Formula  Symmetry  System  Functional  Remark  Substitution energy [eV]
CuGe3As4  Pmn21  Sb_As (site 1 of 3), site fraction 1/16  DFT (PBEsol)  -  0.35
MgHgZn2Se4  I-42m  Ag_Zn, site fraction 1/8  SCAN+rVV10  doubtful: it includes the strain energy of another functional's geometry  2.08
Fe3PtPdNi3  P4mm  Ag_Pd, site fraction 1/4  hybrid DFT (HSE06)  doubtful: it includes the strain energy of another functional's geometry  1.57
Ta3Al2C  P4132  Si_Al, site fraction 1/8  WC  doubtful: it includes the strain energy of another functional's geometry  0.12
RuB  P-6m2  Sb substituting for Ru, 1 in 18  DFT (PBEsol)  -  4.89
BaLaZn2Si2  P-3m1  Mg_Zn, site fraction 1/8  r2SCAN+SOC  -  0.72
Y2C3N6  C2/m  Ag_Y, site fraction 1/6  DFT (r2SCAN)  -  9.72
Nb2CN  P-6m2  O_N (site 2 of 2), site fraction 1/12  DFT (r2SCAN)  -  -1.72